Calculations on AuBr (space group P42/ncm) with r2SCAN+D4 (remark: without LO-TO splitting) yield a top optical phonon of 243 cm-1.
Calculations on In3Sn (space group Cmmm, #65) (+0.75% biaxial strain in the (010) plane) with PET-OMAD-S (machine-learned potential) (remark: doubtful: it relaxed to a cell whose proportions differ from the given one's by over 8%; without LO-TO splitting) yield a top optical phonon of 110 cm-1.
Calculations on TaW2 (space group Fmmm, #69) (+0.75% biaxial strain in the (001) plane) with EAM (force field) (remark: without LO-TO splitting) yield a top optical phonon of 200 cm-1.
With PET-OMat-S (machine-learned potential), we obtain for In2Cu3Sn2 (space group C2/m, #12) (remark: doubtful; without LO-TO splitting) a top optical phonon of 185 cm-1.
With PBEsol, we obtain for ordered Ge0.75Si0.25 (space group P-4m2, #115) (-1% biaxial strain in the (100) plane) (remark: without LO-TO splitting) a top optical phonon of 402 cm-1.
Calculations on AlB2-type WB2 (space group P6/mmm, #191) with PBEsol (remark: without LO-TO splitting) yield a top optical phonon of 861 cm-1.
Calculations on Zr3N (space group R-3c, #167) (-2.25% biaxial strain in the (0001) plane) with PET-OMAD-S (machine-learned potential) (remark: without LO-TO splitting) yield a top optical phonon of 541 cm-1.
With revPBE+U, we obtain for tetragonal PbTiO3 (remark: without LO-TO splitting) a top optical phonon of 758 cm-1. Measurements on it find a highest zone-centre phonon of 794 cm⁻¹ (tetragonal, single crystal, A1(LO3) mode, Raman).
With CHGNet 0.3.0 (machine-learned potential), we obtain for cubic CsPbBr3 (space group Pm-3m) (+1% uniaxial strain along [110]) (remark: without LO-TO splitting) a top optical phonon of 98 cm-1.
With EAM (force field), we obtain for W (space group P63/mmc, #194) (remark: doubtful: it relaxed to a cell whose proportions differ from the given one's by over 8%; without LO-TO splitting) a top optical phonon of 173 cm-1.
With MACE-MPA-0+D3(BJ) (machine-learned potential), we obtain for Y3AlO6 (space group Cm) (remark: without LO-TO splitting) a top optical phonon of 755 cm-1.
With PBEsol, we obtain for In2GaAs3 (space group I-4m2, #119) (remark: without LO-TO splitting) a top optical phonon of 238 cm-1.